Computed values

MgZn7Se8 in F-43m, Ir on Zn's site, an ordered alloy, on the 4b site with 4 Se neighbours at a mean 2.47 Å by DD-RSH-CAM -> distance from the Ir atom to its nearest neighbour, Se (charge +2) 2.37 Å, displacement of the Ir atom from the lattice site (charge +2) 0.06 Å, distance from the Ir atom to its nearest neighbour, Se (charge +1) 2.39 Å, displacement of the Ir atom from the lattice site (charge +1) 0.05 Å, distance from the Ir atom to its nearest neighbour, Se (charge 0) 2.49 Å, displacement of the Ir atom from the lattice site (charge 0) 0.00 Å